## Rh<sub>4</sub>Ga<sub>3</sub>Sn in I4/mmm, no. 139
r2SCAN results
d<sub>NN</sub>(Rh–Ga): 2.59 Å
d<sub>NN</sub>(Rh–Sn): 2.72 Å

## Rh<sub>2</sub>Zn<sub>2</sub>Ga in P4/mbm, no. 127
r2SCAN results
d<sub>NN</sub>(Rh–Ga): 2.40 Å
d<sub>NN</sub>(Rh–Zn): 2.58 Å

## LaYO<sub>2</sub>(CN<sub>2</sub>) in P3m1, no. 156
r2SCAN results
d<sub>NN</sub>(C–N): 1.23 Å
d<sub>NN</sub>(Y–O): 2.25 Å
d<sub>NN</sub>(La–O): 2.34 Å

## ZrPd<sub>2</sub> in I4/mmm, no. 139
r2SCAN results
d<sub>NN</sub>(Zr–Pd): 2.81 Å

## TaGe in Immm, no. 71
r2SCAN results
d<sub>NN</sub>(Ge–Ge): 2.45 Å
d<sub>NN</sub>(Ta–Ge): 2.67 Å

## AcMg2Pt in Cmcm
r2SCAN results
d<sub>NN</sub>(Mg–Pt): 2.80 Å
d<sub>NN</sub>(Ac–Pt): 3.10 Å

## C<sub>5</sub>H<sub>6</sub>NO<sub>7</sub>V<sub>3</sub> in P2<sub>1</sub>, no. 4
r2SCAN+rVV10 results
d<sub>NN</sub>(N–H): 1.04 Å
d<sub>NN</sub>(H–C): 1.08 Å
d<sub>NN</sub>(V–O): 1.60 Å
d<sub>NN</sub>(H–O): 1.69 Å

## La3RhAg in P-1
r2SCAN results
d<sub>NN</sub>(La–Rh): 2.74 Å
d<sub>NN</sub>(Ag–Ag): 2.93 Å